Computed values

compound; system; theory; remark; free-surface segregation energy from a substitutional site in bulk WSi2 (negative if bound) (solute on the WSi2 fracture surface) [eV]
P on the Si site at the tetragonal WSi2(110)/Si-terminated 3C-SiC(111) coincidence interface; 1 solute per 0.71 nm², 4:9 surface unit cell match, twist angle 0.2°, SiC strain -1.7% and -2.5%; r²SCAN; "not checked against measurements; an idealized interface, with no sites tried inside the SiC"; -0.65